Mg2MoS5 (space group Cmcm, no. 63), at 15 GPa; PBEsol; reflectance at 589 nm: 50.25 %; refractive index at a wavelength of 589 nm: 2.819; extinction coefficient at 589 nm: 2.843; refractive index at a wavelength of 193 nm: 2.247; extinction coefficient at 193 nm: 1.797
Ca4WSnO8 (space group P4/mmm, no. 123), on the lattice of Sr4WSnO8; PBEsol; reflectance at 589 nm: 9.956 %; refractive index at a wavelength of 589 nm: 1.838; extinction coefficient at 589 nm: 0.333; refractive index at a wavelength of 193 nm: 2.112; extinction coefficient at 193 nm: 1.011
PtSiCSn (space group Pmm2, no. 25); TPSS; reflectance at 589 nm: 58.35 %; refractive index at a wavelength of 589 nm: 2.238; extinction coefficient at 589 nm: 3.318; refractive index at a wavelength of 193 nm: 1.759; extinction coefficient at 193 nm: 1.905
Zr3NbTi2Ge4 (space group Amm2, no. 38), +1.6% biaxial strain in the (100) plane; r2SCAN; reflectance at 589 nm: 49.34 %; refractive index at a wavelength of 589 nm: 3.385; extinction coefficient at 589 nm: 2.738; refractive index at a wavelength of 193 nm: 2.079; extinction coefficient at 193 nm: 2.636
BaMoV2O8 (space group P-3m1, no. 164); TASK; reflectance at 589 nm: 19.16 %; refractive index at a wavelength of 589 nm: 1.736; extinction coefficient at 589 nm: 1.051; refractive index at a wavelength of 193 nm: 1.703; extinction coefficient at 193 nm: 1.032
Na2Cd2GeSn (space group P-6m2, no. 187), on the lattice of Na2Zn2GeSn; PBEsol; reflectance at 589 nm: 39.13 %; refractive index at a wavelength of 589 nm: 2.529; extinction coefficient at 589 nm: 2.041; refractive index at a wavelength of 193 nm: 0.599; extinction coefficient at 193 nm: 1.885
MgZn3Se2Te2 (space group Cmmm, no. 65); r2SCAN; reflectance at 589 nm: 34.22 %; refractive index at a wavelength of 589 nm: 3.789; extinction coefficient at 589 nm: 0.329; refractive index at a wavelength of 193 nm: 1.301; extinction coefficient at 193 nm: 2.082
2H-tungsten telluride (space group P63/mmc, no. 194), -0.75% uniaxial strain along [11-20]; rev-vdW-DF2; reflectance at 589 nm: 47.08 %; refractive index at a wavelength of 589 nm: 4.764; extinction coefficient at 589 nm: 1.668; refractive index at a wavelength of 193 nm: 1.639; extinction coefficient at 193 nm: 2.056